Computed values

crystal; space group; case; method; remark; result
Cs2H4Pd; P42/mnm; neutral H self-interstitial, 28-site supercell; TASK; -; "total magnetization of the cell 1 Bohr magnetons; largest atomic spin magnetic moment 0.332 Bohr magnetons"
Cl2F2PdRb2; Pmm2; neutral Cl vacancy, 28-site supercell; LDA; -; "total magnetization of the cell 1 Bohr magnetons; largest atomic spin magnetic moment 0.733 Bohr magnetons"
Mo4S5Se2Te; -; Sb substitutional on Se (site 2 of 2) in a sheet, 1 out of 8; GGA-PBEsol; -; "total magnetization of the cell 1 Bohr magnetons; largest atomic spin magnetic moment 0.155 Bohr magnetons"
AsCl3Zn3; Pm; Sn substitutional on As, 1 out of 4; r²SCAN+D3(BJ); -; "total magnetization of the cell 0.926 Bohr magnetons; largest atomic spin magnetic moment 0.141 Bohr magnetons"
Na5O6Pu; C2/m; S substitutional on O (site 1 of 2), 1 out of 18; r²SCAN; -; "total magnetization of the cell 2.999 Bohr magnetons; largest atomic spin magnetic moment 1.530 Bohr magnetons"
CuFHO; P21/c; neutral O vacancy, 32-site supercell; r²SCAN+D4; -; "total magnetization of the cell 0.000 Bohr magnetons; largest atomic spin magnetic moment 0.718 Bohr magnetons"
Al6N8SnZn; P-42m; Pb substitutional on Al (site 3 of 3), 1 out of 12; LDA; doubtful; "total magnetization of the cell 0.086 Bohr magnetons; largest atomic spin magnetic moment 0.016 Bohr magnetons"
Al8PAs3Sb4; R3m; Sn substituting for Sb (site 1 of 4), 8.33% Sn; vdW-DF2; doubtful; "total magnetization of the cell 0.171 Bohr magnetons; largest atomic spin magnetic moment 0.037 Bohr magnetons"
Cd3Zn5Te8; Pmm2; neutral Zn-on-Te antisite (site 2 of 6), 32-atom cell; GGA-PBEsol; doubtful; "total magnetization of the cell 0.250 Bohr magnetons; largest atomic spin magnetic moment 0.025 Bohr magnetons"
Cl2H4O2Sr; C2/c; Se substitutional on Cl, 1 out of 8; LDA; -; "total magnetization of the cell 1 Bohr magnetons; largest atomic spin magnetic moment 0.668 Bohr magnetons"
MgCd2Zn3Te6; Cm; neutral Cd vacancy (site 1 of 2), 36-atom cell; PBEsol+D3(BJ); doubtful; "total magnetization of the cell 0.408 Bohr magnetons; largest atomic spin magnetic moment 0.054 Bohr magnetons"
zinc-blende GeSi; F-43m; Au substitutional on Si, 12.5% Au doping; TASK; doubtful; "total magnetization of the cell 0.468 Bohr magnetons; largest atomic spin magnetic moment 0.058 Bohr magnetons"
Mg2S5TeZn4; P3; neutral Zn vacancy (next to 3 S and 1 Te), 36-site supercell; r²SCAN+D3(BJ)-ATM; -; "total magnetization of the cell 2 Bohr magnetons; largest atomic spin magnetic moment 0.406 Bohr magnetons"
clinopyroxene GeMgO3; -; Ni substitutional on Mg (site 1 of 2), 1 out of 8; r²SCAN+rVV10; -; "total magnetization of the cell 2 Bohr magnetons; largest atomic spin magnetic moment 1.690 Bohr magnetons"
AlO3Y; R-3c; Ti substitutional on Y, 1 out of 8; GGA-PBEsol; -; "total magnetization of the cell 1 Bohr magnetons; largest atomic spin magnetic moment 0.786 Bohr magnetons"
Sb2SeTe2; Pnma; As substitutional on Se, 1 out of 8; r²SCAN; doubtful; total magnetization of the cell 1 Bohr magnetons